Task: estimate the PBEsol result for the band of the Hf-F stretch of F bonded to three Hf (mixed with the skeletal bend at Hf bonded to four F and three O; skeletal bend at Hf bonded to five F and three O; 3 modes per cell) on fluorinated monoclinic HfO2(-111), with 18.3 F per nm² (in-plane cell area of 1.3 nm²) (remark: not checked against measurements; less sure, as it couples to atoms that were held).
Answer: IR intensity per cell with the field normal to the surface 0.1 km/mol

Q: What does DD-PBE0 on HSE06 geometries give for In(P) in InP (indium phosphide) (charge +2, spin 1, about C3v symmetry, nucleus: In with 3 P at 2.52 to 2.55 Å and 1 In at 2.85 Å, 2.85 Å from the atom with the most spin, mean of 3 alike) (remark: the ground state is unsure)?
A: The Voronoi spin population of the atom is 0.174 electrons.

Q: What does rev-vdW-DF2 give for a 5-atom In cluster on β-Si3N4(10-10) with 4.5 NH2 and 4.5 NH per nm² (unreacted with the surface) (remark: the same calculation in r2SCAN+rVV10 missed its lab check; the flat form isn't level)?
A: The energy of the non-flat (heaped or upright) geometry referenced to the flat-lying geometry is -0.29 eV.

Q: What does CCSD(T)//ωB97X-D3(BJ) give for the ligand-exchange pathway from TaI5 + SiH(CH3)3 to TaHI4 + SiI(CH3)3 in the gas phase (remark: not checked against measurements)?
A: The H(products) − H(reactants) at 298 K is 1.9 kJ/mol.

Q: What does r2SCAN give for SiO2 (P41212) (α-cristobalite structure, in tension along [100], other stresses relaxed)?
A: The elastic modulus E in the small-strain limit is 59 GPa.

Task: estimate the r²SCAN-D4/SMD//B3LYP-D4 result for Si–O bond scission in Si(CH3)F2-OSiH3, a molecular model of low-k organosilicate glass, via acidic hydrolysis with H3O⁺ in water (3 additional explicit water molecules, 1 M etchant, associative mechanism) (remark: this method missed its lab check; probably too high, as the hydronium must stay beside the bond).
Answer: reactant-complex free energy at 25 °C, referenced to the free reactants 36.1 kJ/mol, free-energy difference at 25 °C (first intermediate, an adduct, minus separated reactants) 82.8 kJ/mol, free energy of the hydrogen-transfer transition state TS2 with respect to the isolated reactants at 25 °C 89.4 kJ/mol, second-intermediate free energy referenced to the free reactants (adduct, 25 °C) 83.2 kJ/mol and Gibbs free energy of the product complex relative to the separated reactants at 25 °C 51.1 kJ/mol

Task: estimate the optB88-vdW//rev-vdW-DF2 result for the reaction MoH2Cp2* → MoH2(Cp)* + (Cp)* on Mo(110) precovered with 11.4 O per nm² (1.75 nm² cell) (remark: the same calculation in rev-vdW-DF2 missed its lab check on clean surfaces' barriers; the layer has a lower arrangement that the search missed; the barrier may be far too high, as the path may not begin at the reactant's lowest pose; the saddle has no imaginary mode on a rigid slab; the layer rearranges into a higher form than its reference, and a lower one may exist; the clean surface was searched harder than the layer).
Answer: TS energy shift, covered minus clean surface, gas-referenced 2.74 eV

Task: estimate the G0W0@ωB97X-D3(BJ)//ωB97X-D3(BJ) result for gaseous Fe(CO)3(SMe2) (name: tricarbonyl(dimethyl sulfide)iron) (remark: not checked against measurements; a ground state's spin is unsure).
Answer: binding energy of occupied level 1, counted from the highest, with levels of like energy grouped 6.8 eV, binding energy of occupied level 2, counted from the highest, with levels of like energy grouped 7.1 eV, binding energy of occupied level 3, counted from the highest, with levels of like energy grouped 7.5 eV, binding energy of occupied level 4, counted from the highest, with levels of like energy grouped 7.9 eV, binding energy of occupied level 5, counted from the highest, with levels of like energy grouped 8.4 eV and binding energy of occupied level 6, counted from the highest, with levels of like energy grouped 10.5 eV